First-principles data

Formula  Space group  Functional  Result
Hf3NbZn8  P3m1  PET-OMat-S (machine-learned potential)  stiffness matrix element C44 60.90 GPa; Poisson's ratio from the Hill-averaged bulk and shear moduli 0.270; polycrystalline longitudinal sound velocity 4.476 km/s; transverse elastic wave velocity in the polycrystal 2.512 km/s; ΘD (elastic) 328.9 K
MgHfZn  P4/nmm  DFT-r2SCAN  E_form -0.1 eV per atom